Calculated properties

compound	space group	case	functional	result
Al₆Ga₃Zr₂Hf	Fmmm	-	r²SCAN	density of electronic states g(E) within roughly 0.4 eV on either side of the Fermi level 0.297 states/eV per atom; maximum phonon frequency at Γ (simulation cell) 336.9 cm-1; ΔH_mix relative to HfGaAl₂ (I4/mmm) and ZrGaAl₂ (I4/mmm) 0.197 meV per atom
Ni3ZnC	Pm-3m	-	HSE	density of electronic states g(E) within roughly 0.4 eV on either side of the Fermi level 0.534 states/eV per atom
WMgSe₄	P2/c	-	LAK	density of electronic states g(E) within roughly 0.4 eV on either side of the Fermi level 0.179 states/eV per atom
Rh3Pd3Zn3InGa2	Cmm2	at 4 GPa	rMS-RPBEl	density of electronic states g(E) within roughly 0.4 eV on either side of the Fermi level 0.329 states/eV per atom